With binary-encounter-Bethe (BEB) theory on Hartree-Fock orbitals with an ωB97M-V threshold, we obtain for gaseous FeOBr (name: bromooxoiron) (remark: not checked against measurements; its ionization threshold is unsure; Hartree-Fock's electronic state may differ from DFT's) a total electron-impact ionization cross section at 100 eV of 7.81 Å², a total electron-impact ionization cross section at 200 eV of 6.47 Å², a total electron-impact ionization cross section at 500 eV of 4.02 Å² and a total electron-impact ionization cross section at 1000 eV of 2.51 Å².

Calculations on gaseous Si(GeH3)Cl3 (name: trichloro(germyl)silane) with binary-encounter-Bethe (BEB) theory on Hartree-Fock orbitals with an ωB97M-V threshold (remark: not checked against measurements) yield a total electron-impact ionization cross section at 100 eV of 15.0 Å², a total electron-impact ionization cross section at 200 eV of 11.5 Å², a total electron-impact ionization cross section at 500 eV of 6.49 Å² and a total electron-impact ionization cross section at 1000 eV of 3.87 Å².

Calculations on gaseous COCl2 (name: carbonyl chloride) with binary-encounter-Bethe (BEB) theory on Hartree-Fock orbitals with an ωB97M-V threshold (remark: not checked against measurements) yield a total electron-impact ionization cross section at 100 eV of 8.24 Å², a total electron-impact ionization cross section at 200 eV of 6.72 Å², a total electron-impact ionization cross section at 500 eV of 4.01 Å² and a total electron-impact ionization cross section at 1000 eV of 2.45 Å².

With binary-encounter-Bethe (BEB) theory on Hartree-Fock orbitals with an ωB97M-V threshold, we obtain for gaseous Y(OH)3 (name: trihydroxoyttrium) (remark: not checked against measurements; Hartree-Fock's electronic state may differ from DFT's) a total electron-impact ionization cross section at 100 eV of 9.81 Å², a total electron-impact ionization cross section at 200 eV of 8.32 Å², a total electron-impact ionization cross section at 500 eV of 5.14 Å² and a total electron-impact ionization cross section at 1000 eV of 3.18 Å².

With binary-encounter-Bethe (BEB) theory on Hartree-Fock orbitals with an ωB97M-V threshold, we obtain for gaseous SnF2Br (name: bromodifluorotin) (remark: not checked against measurements) a total electron-impact ionization cross section at 100 eV of 8.29 Å², a total electron-impact ionization cross section at 200 eV of 6.81 Å², a total electron-impact ionization cross section at 500 eV of 4.14 Å² and a total electron-impact ionization cross section at 1000 eV of 2.55 Å².

With binary-encounter-Bethe (BEB) theory on Hartree-Fock orbitals with an ωB97M-V threshold, we obtain for gaseous Hf(CF3)(OMe)3 (name: trimethoxo(trifluoromethyl)hafnium) (remark: not checked against measurements; Hartree-Fock's electronic state may differ from DFT's) a total electron-impact ionization cross section at 100 eV of 20.0 Å², a total electron-impact ionization cross section at 200 eV of 17.3 Å², a total electron-impact ionization cross section at 500 eV of 10.9 Å² and a total electron-impact ionization cross section at 1000 eV of 6.79 Å².

With binary-encounter-Bethe (BEB) theory on Hartree-Fock orbitals with an ωB97M-V threshold, we obtain for gaseous WCl5(NCO) (name: pentachloro(isocyanato)tungsten) (remark: not checked against measurements; Hartree-Fock's electronic state may differ from DFT's) a total electron-impact ionization cross section at 100 eV of 21.8 Å², a total electron-impact ionization cross section at 200 eV of 17.5 Å², a total electron-impact ionization cross section at 500 eV of 10.3 Å² and a total electron-impact ionization cross section at 1000 eV of 6.26 Å².

Calculations on gaseous Ti(NCO)4 (name: tetrakis(isocyanato)titanium) with binary-encounter-Bethe (BEB) theory on Hartree-Fock orbitals with an ωB97M-V threshold (remark: not checked against measurements; Hartree-Fock's electronic state may differ from DFT's) yield a total electron-impact ionization cross section at 100 eV of 18.2 Å², a total electron-impact ionization cross section at 200 eV of 15.8 Å², a total electron-impact ionization cross section at 500 eV of 9.93 Å² and a total electron-impact ionization cross section at 1000 eV of 6.20 Å².

With binary-encounter-Bethe (BEB) theory on Hartree-Fock orbitals with an ωB97M-V threshold, we obtain for gaseous SnCl3(OMe) (name: trichloro(methoxo)tin) (remark: not checked against measurements) a total electron-impact ionization cross section at 100 eV of 15.7 Å², a total electron-impact ionization cross section at 200 eV of 12.4 Å², a total electron-impact ionization cross section at 500 eV of 7.22 Å² and a total electron-impact ionization cross section at 1000 eV of 4.36 Å².

Calculations on gaseous YCl3 (name: yttrium trichloride) with binary-encounter-Bethe (BEB) theory on Hartree-Fock orbitals with an ωB97M-V threshold (remark: not checked against measurements; Hartree-Fock's electronic state may differ from DFT's) yield a total electron-impact ionization cross section at 100 eV of 12.6 Å², a total electron-impact ionization cross section at 200 eV of 9.74 Å², a total electron-impact ionization cross section at 500 eV of 5.61 Å² and a total electron-impact ionization cross section at 1000 eV of 3.37 Å².

With binary-encounter-Bethe (BEB) theory on Hartree-Fock orbitals with an ωB97M-V threshold, we obtain for gaseous ReO2Cl (name: chlorodioxorhenium) (remark: not checked against measurements; Hartree-Fock's electronic state may differ from DFT's) a total electron-impact ionization cross section at 100 eV of 9.16 Å², a total electron-impact ionization cross section at 200 eV of 7.72 Å², a total electron-impact ionization cross section at 500 eV of 4.75 Å² and a total electron-impact ionization cross section at 1000 eV of 2.94 Å².

Calculations on gaseous SnCl4(NH3) (name: amminetetrachlorotin) with binary-encounter-Bethe (BEB) theory on Hartree-Fock orbitals with an ωB97M-V threshold (remark: not checked against measurements) yield a total electron-impact ionization cross section at 100 eV of 17.6 Å², a total electron-impact ionization cross section at 200 eV of 13.6 Å², a total electron-impact ionization cross section at 500 eV of 7.81 Å² and a total electron-impact ionization cross section at 1000 eV of 4.69 Å².